HSE06 run on RbOsCl6 (R-3) finished: calculated min. direct gap = 2.48 eV, density ρ = 3.35 g/cm3
r2SCAN+rVV10 run on FeVReO6 (P-421m) finished: net magnetic moment μ = 0.0 μ_B/atom